DFT results

r2SCAN+rVV10 gives InSbS4 (P2/m) a heat of formation of -0.46 eV atom⁻¹.